DFT results

- decomposition of surface-bound SiH₂I₂ to surface-bound SiHI₂ and H on Si-terminated PtSi(011) (b < a < c) bearing an Si precoverage of 15.8 per nm², 1.58 nm² cell: optB88-vdW//rev-vdW-DF2 (remark: the same calculation in rev-vdW-DF2 missed its lab check on clean surfaces' barriers; the search may have missed a lower arrangement of the layer; it binds differently on the clean surface) ΔE_a,app (covered − clean), with gas-phase reference states 0.02 eV
- reaction Rh(EtCp)(chd)* → Rh(cyclo[CH2CHCHCHCHCH])(EtCp)* + H* on Rh(211) precovered with 7.9 NH per nm², 1.78 nm² cell, chd: 1,3-cyclohexadiene: r²SCAN+rVV10//rev-vdW-DF2 (remark: the same calculation in rev-vdW-DF2 missed its lab check on clean surfaces' barriers; the slab's lower magnetic state isn't used; it binds differently on the clean surface) ΔE_a,app (covered − clean), with gas-phase reference states 4.08 eV
- reaction CH3OH* → CH3* + OH* on Ru(0001) precovered with 1.3 hfac per nm², 1.59 nm² cell, hfac: hexafluoroacetylacetonate: RPBE//rev-vdW-DF2 (remark: the barrier may be too high, as the path starts above the reactants' lowest state; the clean surface's cell may differ in width) ΔE_a,app (covered − clean), with gas-phase reference states 0.01 eV
- surface step N₂H₄* + F* → NH₂NH* + HF* on an Ir(211) slab carrying 12.8 preadsorbed F atoms per nm², 1.09 nm² cell: rev-vdW-DF2 (remark: this method missed its lab check on clean surfaces' barriers; the layer rearranges into a higher form than its reference, and a lower one may exist; it binds differently on the clean surface) ΔE_a,app (covered − clean), with gas-phase reference states 0.19 eV
- SiH₃CH₃* → SiH₂CH₃* + H* on Co/Si-terminated CoSi(100) with 3.4 preadsorbed CO per nm², 1.17 nm² cell: rev-vdW-DF2 (remark: this method missed its lab check on clean surfaces' barriers; the clean surface's value is doubtful) ΔE_a,app (covered − clean), with gas-phase reference states -0.19 eV
- reaction MoCp2Cl2* → MoCpCl2* + (Cp)* on Mo(110) precovered with 14.3 Al per nm², 1.75 nm² cell: r²SCAN+rVV10//rev-vdW-DF2 (remark: the same calculation in rev-vdW-DF2 missed its lab check on clean surfaces' barriers; the clean surface's value is doubtful; the clean surface was searched harder than the layer; only an estimate, as no saddle converged; it binds differently on the clean surface) ΔE_a,app (covered − clean), with gas-phase reference states 2.59 eV